First-principles data

O3≡Si• dangling bond near the SiO2/Si0.75Ge0.25(110) interface, with the Si0.75Ge0.25 pseudomorphically strained to Si, 4.3 Å into the amorphous SiO2 from interface 2, total charge 0, reaction: Si• + H2O → Si-OH + H by HISS (remark: one path at one site in one model; an end point may not be fully relaxed; not checked against measurements) => initial-state energy relative to the isolated neutral dangling bond and gas-phase H2O 0.04 eV, apparent reaction barrier measured from the isolated neutral dangling bond and gaseous H2O 0.36 eV, EFS relative to neutral DB + H2O(g) -0.68 eV
undercoordinated C atom substituting for Si in the topmost layer and bonded only to three C near the boundary between SiO2 and the polar faces of 4H-SiC (model 4), 0.9 Å into the 4H-SiC from interface 1, the Si face, (0001), of 4H-SiC against SiO2, total charge 0, reaction: C• + H2O → C-OH + H by HISS (remark: one path at one site in one model; not checked against measurements) => initial-state energy relative to the isolated neutral dangling bond and gas-phase H2O 0.13 eV, apparent reaction barrier measured from the isolated neutral dangling bond and gaseous H2O 2.75 eV, EFS relative to neutral DB + H2O(g) 1.67 eV